Computed values

Formula  System  Method  Remark  Result
an isolated pair of neutral Ar and K atoms  lowest electronic state found, relative to the separate atoms  scalar-relativistic ωB97M-V  not checked against measurements  V(r = 1.6 Å) 14.99 eV; V(r = 1.8 Å) 7.797 eV; V(r = 2 Å) 3.939 eV; V(r = 2.2 Å) 1.956 eV; V(r = 2.4 Å) 0.969 eV; V(r = 2.6 Å) 0.489 eV
isolated system of one neutral phosphorus atom and one neutral barium atom  state: lowest found, energy reference: free atoms  scalar-relativistic Hartree-Fock  not checked against measurements  V(r = 2 Å) 3.591 eV; V(r = 2.2 Å) 1.351 eV; V(r = 2.4 Å) 0.350 eV
an isolated pair of neutral Mo and Ba atoms  lowest electronic state found, relative to the separate atoms  scalar-relativistic Hartree-Fock  not checked against measurements  V(r = 0.8 Å) 665.8 eV; V(r = 0.9 Å) 427.6 eV; V(r = 1 Å) 282.6 eV; V(r = 1.1 Å) 187.7 eV; V(r = 1.2 Å) 126.6 eV; V(r = 1.3 Å) 85.49 eV
an isolated pair of neutral Ir and Bi atoms  lowest electronic state found, relative to the separate atoms  scalar-relativistic MP2  not checked against measurements  V(r = 0.45 Å) 8287.5 eV; V(r = 0.9 Å) 618.3 eV; V(r = 1 Å) 388.6 eV; V(r = 1.1 Å) 249.1 eV
isolated system of one neutral chlorine atom and one neutral platinum atom  state: lowest found, energy reference: free atoms  scalar-relativistic Hartree-Fock  not checked against measurements; lacks spin-orbit coupling, which matters here  V(r = 1 Å) 136.9 eV; V(r = 1.1 Å) 85.43 eV; V(r = 1.2 Å) 53.84 eV; V(r = 1.3 Å) 33.84 eV; V(r = 1.4 Å) 20.88 eV; V(r = 1.5 Å) 12.41 eV
isolated system of one neutral boron atom and one neutral tin atom  state: lowest found, energy reference: free atoms  scalar-relativistic LDA  not checked against measurements  V(r = 1.5 Å) 2.493 eV; V(r = 1.6 Å) 0.204 eV; V(r = 1.8 Å) -2.216 eV; V(r = 2 Å) -3.357 eV
an isolated pair of neutral C and Te atoms  lowest electronic state found, relative to the separate atoms  scalar-relativistic Hartree-Fock  not checked against measurements  V(r = 0.45 Å) 914.6 eV; V(r = 0.5 Å) 685.7 eV; V(r = 0.6 Å) 394.1 eV; V(r = 0.7 Å) 236.6 eV; V(r = 0.8 Å) 148.4 eV; V(r = 0.9 Å) 97.00 eV
an isolated pair of neutral Li and Al atoms  lowest electronic state found, relative to the separate atoms  scalar-relativistic CCSD(T)  not checked against measurements  V(r = 0.6 Å) 88.72 eV; V(r = 0.7 Å) 54.02 eV; V(r = 0.8 Å) 34.34 eV; V(r = 0.9 Å) 22.89 eV; V(r = 1 Å) 15.97 eV; V(r = 1.1 Å) 11.54 eV
isolated system of one neutral argon atom and one neutral zinc atom  state: lowest found, energy reference: free atoms  scalar-relativistic PBE0  not checked against measurements  V(r = 1.8 Å) 4.263 eV; V(r = 2 Å) 2.367 eV; V(r = 2.2 Å) 1.365 eV; V(r = 2.4 Å) 0.797 eV; V(r = 2.6 Å) 0.462 eV; V(r = 2.8 Å) 0.263 eV
isolated system of one neutral boron atom and one neutral lead atom  state: lowest found, energy reference: free atoms  scalar-relativistic PBE0  not checked against measurements; lacks spin-orbit coupling, which matters here  V(r = 0.8 Å) 142.2 eV; V(r = 0.9 Å) 88.71 eV; V(r = 1 Å) 56.60 eV; V(r = 1.1 Å) 36.49 eV; V(r = 1.2 Å) 23.44 eV; V(r = 1.3 Å) 14.75 eV
isolated system of one neutral beryllium atom and one neutral thallium atom  state: lowest found, energy reference: free atoms  scalar-relativistic PBE0  not checked against measurements; lacks spin-orbit coupling, which matters here  V(r = 1.3 Å) 14.84 eV; V(r = 1.4 Å) 10.02 eV; V(r = 1.5 Å) 6.727 eV; V(r = 1.6 Å) 4.477 eV; V(r = 1.8 Å) 1.885 eV; V(r = 2 Å) 0.392 eV
isolated system of one neutral tellurium atom and one neutral barium atom  state: lowest found, energy reference: free atoms  scalar-relativistic MP2  not checked against measurements  V(r = 0.4 Å) 7203.5 eV; V(r = 0.45 Å) 5163.5 eV; V(r = 0.5 Å) 3790.5 eV; V(r = 0.6 Å) 2091.2 eV; V(r = 0.7 Å) 1260.9 eV; V(r = 0.8 Å) 806.3 eV
isolated system of one neutral boron atom and one neutral xenon atom  state: lowest found, energy reference: free atoms  scalar-relativistic ωB97M-V  not checked against measurements  V(r = 0.45 Å) 814.0 eV; V(r = 0.5 Å) 616.7 eV; V(r = 0.6 Å) 363.2 eV; V(r = 0.7 Å) 224.5 eV; V(r = 0.8 Å) 146.1 eV; V(r = 0.9 Å) 98.88 eV
isolated system of one neutral iron atom and one neutral arsenic atom  state: lowest found, energy reference: free atoms  scalar-relativistic Hartree-Fock  not checked against measurements  V(r = 2 Å) 1.669 eV
an isolated pair of neutral Cu and Rh atoms  lowest electronic state found, relative to the separate atoms  scalar-relativistic CCSD(T)  not checked against measurements; less sure, as one determinant describes the pair poorly  V(r = 0.5 Å) 2022.9 eV
isolated system of one neutral gallium atom and one neutral krypton atom  state: lowest found, energy reference: free atoms  scalar-relativistic r2SCAN  not checked against measurements  V(r = 1.2 Å) 57.78 eV; V(r = 1.3 Å) 39.38 eV; V(r = 1.4 Å) 26.99 eV; V(r = 1.5 Å) 18.60 eV; V(r = 1.6 Å) 12.90 eV; V(r = 1.8 Å) 6.335 eV
isolated system of one neutral fluorine atom and one neutral argon atom  state: lowest found, energy reference: free atoms  scalar-relativistic Hartree-Fock  not checked against measurements  V(r = 0.8 Å) 83.68 eV; V(r = 0.9 Å) 50.40 eV; V(r = 1 Å) 31.79 eV; V(r = 1.1 Å) 21.12 eV; V(r = 1.2 Å) 14.74 eV; V(r = 1.3 Å) 10.68 eV
isolated system of one neutral aluminum atom and one neutral zirconium atom  state: lowest found, energy reference: free atoms  scalar-relativistic ωB97M-V  not checked against measurements  V(r = 1.1 Å) 71.28 eV; V(r = 1.2 Å) 46.84 eV; V(r = 1.3 Å) 30.73 eV; V(r = 1.4 Å) 20.24 eV; V(r = 1.5 Å) 13.29 eV; V(r = 1.6 Å) 8.608 eV
isolated system of one neutral ruthenium atom and one neutral rhenium atom  state: lowest found, energy reference: free atoms  scalar-relativistic LDA  not checked against measurements; lacks spin-orbit coupling, which matters here  V(r = 1.8 Å) -4.610 eV; V(r = 2 Å) -5.801 eV
isolated system of one neutral tantalum atom and one neutral iridium atom  state: lowest found, energy reference: free atoms  scalar-relativistic Hartree-Fock  not checked against measurements; lacks spin-orbit coupling, which matters here  V(r = 1.1 Å) 169.1 eV; V(r = 1.2 Å) 102.7 eV; V(r = 1.3 Å) 62.47 eV; V(r = 1.4 Å) 37.49 eV; V(r = 1.5 Å) 22.01 eV; V(r = 1.6 Å) 12.57 eV
an isolated pair of neutral Cr and Cs atoms  lowest electronic state found, relative to the separate atoms  scalar-relativistic CCSD(T)  not checked against measurements  V(r = 0.4 Å) 3937.2 eV; V(r = 0.45 Å) 2841.3 eV; V(r = 0.5 Å) 2053.3 eV; V(r = 0.6 Å) 1112.8 eV; V(r = 0.7 Å) 655.2 eV; V(r = 0.8 Å) 412.9 eV
isolated system of one neutral tellurium atom and one neutral hafnium atom  state: lowest found, energy reference: free atoms  scalar-relativistic PBE0  not checked against measurements; lacks spin-orbit coupling, which matters here  V(r = 1.1 Å) 189.3 eV; V(r = 1.2 Å) 125.4 eV; V(r = 1.3 Å) 83.13 eV; V(r = 1.4 Å) 55.53 eV; V(r = 1.5 Å) 37.31 eV; V(r = 1.6 Å) 24.31 eV
isolated system of one neutral niobium atom and one neutral palladium atom  state: lowest found, energy reference: free atoms  scalar-relativistic CCSD(T)  not checked against measurements  V(r = 1.2 Å) 71.65 eV; V(r = 1.3 Å) 43.32 eV; V(r = 1.4 Å) 25.53 eV; V(r = 1.5 Å) 14.39 eV; V(r = 1.6 Å) 7.436 eV; V(r = 1.8 Å) 0.512 eV
isolated system of one neutral gallium atom and one neutral cadmium atom  state: lowest found, energy reference: free atoms  scalar-relativistic PBE0  not checked against measurements  V(r = 0.7 Å) 689.3 eV; V(r = 0.8 Å) 425.5 eV; V(r = 0.9 Å) 270.0 eV; V(r = 1 Å) 171.3 eV; V(r = 1.1 Å) 107.3 eV; V(r = 1.2 Å) 67.94 eV